Computed values

Ni2AuSn (Cmcm), +1.2% uniaxial strain along [100] | PBEsol | longest Sn–neighbour distance in the first coordination sphere 3.083 angstrom | average transverse strain -0.530 %
Sn3Ge5 (Pm), +1% biaxial strain in the (001) plane | r2SCAN | longest Sn–neighbour distance in the first coordination sphere 2.751 angstrom | strain component in the direction normal to (001) -0.489 %
η-AuSn4 (Ccce), -3.6% biaxial strain in the (100) plane | PBE | longest Sn–neighbour distance in the first coordination sphere 3.065 angstrom | strain component in the direction normal to (100) 4.146 %
Ag5CuSn2 (Pm), -1% uniaxial strain along [100] | PBEsol | longest Sn–neighbour distance in the first coordination sphere 3.039 angstrom | average transverse strain 0.376 %